First-principles data

TiRhPt₃ (No. 12); DFT (r2SCAN); states at the Fermi level per eV per atom of its element (Ti 3d): 0.37; states at the Fermi level per eV per atom of its element (Rh 4d): 1.36; states at the Fermi level per eV per atom of its element (Pt 5d): 0.75
Sc3Pd12Zn (P4/mmm); DFT (r2SCAN); mean Bader charge (Sc): 1.66 e; mean Bader charge (Pd): -0.46 e; mean Bader charge (Zn): 0.55 e
LuCuW₂O₈ (No. 13); DFT (r2SCAN); mean Bader basin volume (Lu): 11.8 Å³; mean Bader basin volume (Cu): 10.9 Å³; mean Bader basin volume (W): 9.1 Å³; mean Bader basin volume (O): 12.8 Å³
Ge₃Te₂Se (No. 12); r²SCAN+rVV10; volume: 25 Å³/atom